First-principles data

With PBEsol+U, we obtain for tellurium substituting for scandium in delafossite CuScO2 [R-3m, No. 166] (1 in 7) a net spin moment of the cell of 1 μB and a largest spin moment on one atom of 0.205 μB.
With r²SCAN, we obtain for lithium substituting for aluminum in alpha-AlTi3C2 (1 in 8) a density of states within about 0.4 eV of the Fermi level of 0.363 states/eV per atom.
With TM, we obtain for CuLaCaTe3 [P21/m, No. 11] (remark: doubtful) a hole mass (harmonic mean over directions) of 0.623 m_e.
Calculations on a neutral hafnium-site vacancy (next to 6 Se) in Zr2Hf3S6Se4 [P3m1, No. 156] (45-atom cell, from the pure elements) with rVV10 (remark: doubtful) yield a defect formation energy of 6.8 eV.
Calculations on the (100) Ru2MoNb3 surface [Cmmm, No. 65] (8.9 Å film) with HISS yield a computed band gap of 0.0 eV.
Calculations on chlorine substituting for sulfur in GaCu2AgS4 [I-42m, No. 121] (1 in 16) with SOGGA11 yield a density of states within about 0.4 eV of the Fermi level of 0.612 states/eV per atom.
With SCAN+rVV10, we obtain for Cu2MgSiSSe3 [Cm, No. 8] a hole mass (harmonic mean over directions) of 0.521 m_e.
With HLE17, we obtain for a neutral zirconium-on-rhodium antisite defect in RhRuZrMg [P4mm, No. 99] (32-atom cell) a density of states within about 0.4 eV of the Fermi level of 0.471 states/eV per atom.
Calculations on Al2Ru7CoTi6 [C2, No. 5] with HSE yield a computed band gap of 0.0 eV.
Calculations on Rh12TiAl3 [Fmm2] with r²SCAN yield a density of 10.24 g/cm³, a mean distance to the nearest neighbour of 2.662 Å, a lattice constant a of 8.749 Å, a lattice constant b of 10.90 Å, a lattice constant c of 9.275 Å and a mean distance from Al to its 12 nearest neighbours of 2.693 Å.
Calculations on the (11-20) surface of CaAl2Si2-type BaMg2As2 [P-3m1] (6.7 Å film) with HSE12s+SOC yield a computed band gap of 1.2 eV.
Calculations on a neutral Mg vacancy in MgLaRh4 [F-43m] (24-atom cell) with r²SCAN yield a density of states within about 0.4 eV of the Fermi level of 0.894 states/eV per atom.
With GGA-PBEsol, we obtain for ruthenium substituting for cobalt in Co3MnHf2 [R-3m, No. 166] (1 in 12) (remark: doubtful) a net spin moment of the cell of 9.801 μB.
Calculations on gold substituting for thallium in TlNaCs2F6 [Fm-3m, No. 225] (1 in 4) with r²SCAN yield a substitution energy of 3.8 eV.
Calculations on the (11-20) surface of Zr4SnC2Sb [P-6m2] (6.7 Å film) with MS0 yield a work function of 3.4 eV.
Calculations on the (100) PdBaP surface [I41md, No. 109] (4.4 Å film) with TM (remark: doubtful: it includes the strain energy of another functional's geometry) yield a surface energy of 0.9 J/m2.
Calculations on the (110) MnNb4Ta3 surface [P4/mmm, No. 123] (4.5 Å film) with HSE (remark: doubtful: it includes the strain energy of another functional's geometry) yield a surface energy of 2.0 J/m2.
With MS-B86bl, we obtain for lanthanum substituting for strontium (site 2 of 2) in Al2NbSr3O9 [P-3m1, No. 164] (11.1% La) a density of states within about 0.4 eV of the Fermi level of 0.304 states/eV per atom.
Calculations on the (110) surface of Sc4FeAl3 [P4/mmm] (4.5 Å film) with GGA-PBEsol yield a work function of 3.2 eV.
Calculations on the (001) surface of SrCuO4 [P-1] (12.2 Å film) with r2SCAN+D3(BJ) yield a surface energy of 0.8 J/m2.
With GGA-PBEsol, we obtain for the (100) Pd2V surface [Immm, No. 71] (4.0 Å film) a density of states within about 0.2 eV of the Fermi level of 1.231 states/eV per atom, a spin polarisation near the Fermi level of -1.50 % and a largest spin moment on one atom of 1.338 μB.
With HSE06+D3, we obtain for a sheet of ZrTeS4 [C2/m, No. 12] (1 layer) a cleavage energy of 0.2 J/m2.
With GGA-PBEsol, we obtain for the (001) In2Zr4N surface [I41/amd, No. 141] (13.8 Å film) a work function of 3.8 eV.
Calculations on the (11-20) surface of MgHgI2 [R-3m] (10.2 Å film) with LDA yield an ionization energy of 5.9 eV.